Computed values

Crystal & System & Functional & Remark & Result \\
\hline
N_O in amorphous In-Zn oxide (In:Zn = 5:1) & O site originally coordinated by three In at 2.06, 2.13 and 2.24 Å, Fermi level at the CBM, relative to ½N$_{2}$ and ½O$_{2}$ & hybrid DFT (HSE06) & a learned potential made the glass; not checked against measurements, and a related check on crystals missed; a single hole may be bound too weakly; one site in one model & energy required to form the defect in charge state 0 4.41 eV \\
low quartz (SiO$_{2}$) & H$_\text{i}$–As$_\text{Si}$ complex, total spin moment of 0 μB in the 0 charge state and 1 μB in the -1 charge state & hybrid DFT (HSE06) & it has rearranged away from the named sites; one charge is never the lowest (negative U) & configuration coordinate displacement ΔQ for the 0/-1 transition 8.79 amu^½ Å; ΔR$_{max}$ between charge states 0 and -1 1.08 Å \\
H_i in amorphous InGaZnO$_{4}$ with a low mass density of 5.53 g/cm³ & site-averaged & hybrid DFT (HSE06) & a learned potential made the glass; not checked against measurements; only 11 of 32 sites gave a value; in r2SCAN it would probably ionise first at some sites; a larger cell would probably lower r2SCAN's barrier at some sites & lowest elementary-step barrier for H leaving a metal to become a hydroxyl, charge -1 1.10 eV \\
Rh(111) with a terrace F density of 9.1 per nm² & etch step *RhF + *F → RhF2(g) (the Rh is an adatom, and takes F from the terrace), lateral cell area of 0.99 nm² & r²SCAN+rVV10 & not checked against measurements; another form of the site takes a further ligand with no barrier; its electronic state is in doubt; r2SCAN+rVV10's magnetism here may be an artefact; the open-shell product is less sure & overall activation barrier including product desorption (maximum energy increase from any state to a subsequent one) 2.57 eV \\
amorphous In-Ga-Zn-O (In:Ga:Zn = 1:4:1) & O atom (bonded to 2 In and 2 Ga; 3.42 Å from the defect) at an O vacancy (charge 0; the missing O was bonded to 1 In and 2 Ga; nearest metals Ga at 1.6 Å, Ga at 1.7 Å, In at 2.0 Å, Ga at 3.0 Å and Ga at 3.3 Å) & DFT (r2SCAN) & such values missed their lab check; a learned potential made the glass; the sign means little, as η is near 1 & ¹⁷O quadrupolar coupling constant C_Q 2.31 MHz; asymmetry parameter η of the electric field gradient tensor 0.94 \\
adsorbed AlCl₃ on clean anatase-TiO₂(101) & coverage 0.86 per nm², intact & r²SCAN+rVV10 & - & energy cost of deforming the surface to its adsorbed geometry 0.92 eV; ΔE$_{def}$ of the adsorbate 0.92 eV; adsorbate-surface interaction energy relative to the deformed fragments -4.56 eV; nonlocal dispersion component of E$_{ads}$ -0.40 eV; change in zero-point energy upon adsorption 0.04 eV; highest adsorbate harmonic frequency 766 cm-1 \\
SiO2 on the polar faces of 4H-SiC & C atom (bonded to 1 C at 1.38 Å and 2 Si at 1.84 to 1.87 Å; bonded to the added C; 3.3 Å into the 4H-SiC from the interface at the C face (000-1) of 4H-SiC) at interstitial C (charge 0; 2.4 Å into the 4H-SiC from the interface at the C face (000-1) of 4H-SiC) in a stack & PBEsol ΔSCF on HSE06 geometries & atoms' shifts narrowly missed their lab check; one small model of the interface & ΔBE(C 1s) vs. the interior average of defect-free 4H-SiC 0.38 eV; C 1s core-level shift in the initial-state approximation, relative to the average for atoms inside the 4H-SiC in the absence of the defect 0.54 eV; final-state (FS) part of the carbon 1s photoemission line shift from the interior average of the 4H-SiC in the absence of the defect -0.16 eV \\
bare NiAl(110) & surface Al atom (bonded to 6 Ni and 3 Al, and to 2 O of the adsorbate; 0.1 Å above the adsorbate-free surface's top heavy atom) beside reacted H2O2 (split into 2 × OH (on Al and Ni)), coverage 1.08 per nm² & PBEsol ΔSCF on r²SCAN+rVV10 geometries & its lab check passed, but had no case like this; other products may be lower & Al 2p3/2 BE shift from the substrate signal 1.11 eV \\
process H$_{2}$O$_{2}$ + Ga(OH)$_{2}$(PH$_{2}$)(H$_{2}$O) → H$_{2}$O + Ga(OH)$_{2}$(OPH$_{2}$)(H$_{2}$O) in the aqueous phase & non-ionized species at 1 mol·L⁻¹ in pure water, solvent not modeled explicitly & ωB97M-V/C-PCM//B3LYP-D4 & checked against only a few measurements & ΔG$_{rxn}$ at 25 °C -336.1 kJ mol⁻¹ \\
the gas-phase dissociative ionization e⁻ + TaOF3 → TaOF2⁺ + F + 2 e⁻ & - & r²SCAN-D4//ωB97X-D3(BJ) & not checked against measurements & thermodynamic threshold energy at 0 K 15.55 eV \\
Σ9 (114)[1-10] symmetric tilt grain boundary in rock-salt HfN & - & DFT (r2SCAN) & not checked against measurements; the cut leaves faces that lie above the crystal's plain ones & work of separation 2.92 J/m2 \\
bare β-Si3N4(0001) & surface N atom (bonded to 2 Si, and to Si of the adsorbate; 0.2 Å below the adsorbate-free surface's top heavy atom) beside intact adsorbed SiCl4, coverage 0.67 per nm² & r²SCAN on r²SCAN+rVV10 geometries & the surface is metastable, as it has a lower form; at best metastable, as a reacted form is lower & ground-state partial charge on N from Bader analysis -2.26 e; Bader charge on core-ionised N, counting the hole's positive charge -1.71 e \\
S on the Si site at the Si-terminated CoSi$_{2}$(111)/Si-terminated 3C-SiC(111) coincidence interface & A = 1.10 nm² per solute, coincidence lattice of 9:13 surface meshes, azimuthal rotation 13.9°, SiC strained by 1.5% and 1.5% & DFT (PBEsol) & the same calculation in r2SCAN missed its lab check; an idealized interface, with no sites tried inside the SiC; includes a transfer of charge that parted faces wouldn't have & ΔW$_{sep}$ per solute atom (Rice-Wang), solute on the SiC fracture surface, negative for embrittlement -0.66 eV \\
Si(111), with one H on each top Si atom, then modified (added H: 1.7 per nm²) & recoil ejection of SiH from the surface, 9.896 eV center-of-mass recoil of SiH along the outward normal, with its Si atom 1.50 Å below the highest atom and 3 Si-Si bonds to the substrate, cell area 1.15 nm², T = 0 K, one trajectory & r²SCAN molecular dynamics & - & maximum slab-atom displacement d$_{max}$ as the SiH clears the surface 0.64 Å \\
Ca$_{3}$Hf$_{2}$O$_{7}$ (Ruddlesden-Popper) & (001) film at 0% biaxial strain, space group Cmc21, the ideal Ruddlesden-Popper cell's axes a ≤ b, single domain at 0 K and fixed strain & DFT (PBEsol) & not checked against measurements & relative permittivity normal to the film between −1 and +1 MV/cm 20.9; out-of-plane induced polarization at 1 MV/cm 1.76 μC/cm2; ESD (1 MV/cm, field normal to film) 0.89 J/cm³ \\
La$_{2}$O$_{3}$ (amorphous) & one H2O molecule, lowest-energy interstitial site of one cell, centre 2.48 Å from the nearest pristine host atom, shortest contact with the host H···O 1.47 Å, static configuration & r²SCAN+rVV10 & a learned potential made the glass; for the intact gas, which may also react with the glass; a structure isn't fully relaxed & overall charge on the molecule by Bader partitioning -0.12 e; longest molecular bond length 1.049 Å; Δr$_{max}$ of the host atoms 0.26 Å; glass strain energy 0.29 eV \\
tellurium-doped silicon (Fd-3m) with a substitutional dopant concentration of 2.3×10²⁰ cm⁻³ (0.463 at.%) & periodic dopants in charge state q = 0, undoped lattice parameters from r2SCAN, w/o SOC & LAK on r²SCAN geometries & not checked against measurements; its carriers are neither clearly free nor bound & change in VBM energy due to doping, with the host atom cores as reference -0.023 eV; Bloch spectral weight of the VB edge 99 %; proportion of the VBM wavefunction residing on Te 0.6 %; E$_{v}$(minority spin) − E$_{v}$(majority spin) 0.001 eV \\
amorphous In-Ga-Zn-O (In:Ga:Zn = 5:1:6) & O atom (bonded to 1 In and 2 Ga; 3.41 Å from the defect) at an O vacancy holding one H (charge -1; as H on metal; the missing O was bonded to 2 In and 2 Zn; nearest metals Zn at 2.0 Å, Zn at 2.1 Å, In at 2.1 Å, In at 2.3 Å and In at 3.7 Å) & DFT (r2SCAN) & not checked against measurements; a learned potential made the glass; metals trap two of the electrons, and in HSE06 such forms are almost never as stable as charge +1; includes a lasting rearrangement of the glass; without the cell's charged background, about 0.2 eV higher per unit of positive charge; with the core hole its sign may differ & initial-state O 1s core-level shift (CLS) from the mean O binding energy in the defect-free film -0.06 eV; initial-state O 1s core-level binding energy shift relative to the same atom in the defect-free structure -0.07 eV \\
2×1-reconstructed Si(001), otherwise H-terminated & reaction SiH2Cl2(g) → SiH2Cl* + Cl* (dissociative adsorption; SiH2Cl goes to the P atom and Cl to the Si atom) at the two atoms of one dimer (bare Si and bare P), 2.36 nm² slab cell & transition-state theory on HSE06-D3(BJ)//r²SCAN+rVV10 & r2SCAN+rVV10 missed its lab check on barriers; a barrierless path may exist; its electronic state is in doubt & base-10 logarithm of the rate constant (s⁻¹) at 800 °C, with the adsorbed state as the initial state 7.6; base-10 logarithm of the rate constant (s⁻¹) at 1000 °C, with the adsorbed state as the initial state 8.3 \\
Ti-on-Zn substitutional defect near the amorphous HfO$_{2}$/amorphous InGaZn$_{4}$O$_{7}$ heterointerface & a-InGaZn$_{4}$O$_{7}$ side of interface 1, d = 2.0 Å & hybrid DFT (HSE06) & one site in one model; shallow levels aren't counted & stable charge q between the valence and conduction band edges of a-InGaZn$_{4}$O$_{7}$ 2 e \\
amorphous In-Zn oxide (In:Zn = 1:5) & O atom (bonded to 2 In and 2 Zn; 1.79 Å from the defect) at interstitial H (charge +1; as a hydroxyl; nearest metals Zn at 2.4 Å, In at 2.8 Å, Zn at 2.8 Å, Zn at 2.8 Å and In at 2.9 Å) & DFT (r2SCAN) & not checked against measurements; a learned potential made the glass; includes a lasting rearrangement of the glass; without the cell's charged background, about 0.2 eV higher per unit of positive charge; with the core hole its sign may differ & initial-state O 1s core-level shift (CLS) from the mean O binding energy in the defect-free film -0.12 eV; initial-state O 1s core-level binding energy shift relative to the same atom in the defect-free structure -0.02 eV \\
parallel bilayer of MoSi2N4 midway between AbBcBbA BcCaCcB and AbBcBbA CaAbAaC stacking & registry given bottom first, anions in caps & optB86b-vdW & not checked against measurements; sensitive to the choice of valence shells & energy relative to AbBcBbA BcCaCcB stacking 11.58 meV per unit cell; vertical distance between the nearest atomic planes of adjacent layers 3.069 Å \\
amorphous GaZnO_x (Ga/Zn = 5/1) & O atom (bonded to 3 Ga; 3.42 Å from the defect) at interstitial H (charge +1; as a hydroxyl; nearest metals Zn at 2.4 Å, Ga at 2.6 Å, Ga at 2.6 Å, Zn at 2.8 Å and Zn at 2.8 Å) & LAK on r²SCAN geometries & such values missed their lab check; a learned potential made the glass & ¹⁷O quadrupolar coupling constant C_Q 5.76 MHz \\
BNB adsorbed on Ir(111) & - & r²SCAN+rVV10//rev-vdW-DF2 & the same calculation in rev-vdW-DF2 missed its lab check & formation energy relative to BH$_{3}$(g), NH$_{3}$(g) and H$_{2}$(g) -3.09 eV \\